Simulation summary

crystal, case, method, remark, quadrupole coupling C_Q of ⁶⁷Zn [MHz]
reduced-density amorphous InGaZnO4 (ρ = 5.53 g cm⁻³), "Zn atom (bonded to 4 O; 2.66 Å from the defect) at an O vacancy holding two H (charge +2; as one H on metal and a hydroxyl; the missing O was bonded to 4 In; nearest metals In at 2.3 Å, In at 2.3 Å, In at 2.3 Å, In at 2.6 Å and Ga at 3.6 Å)", LAK on r²SCAN geometries, "such values missed their lab check; a learned potential made the glass; the sign means little, as η is near 1", -10.4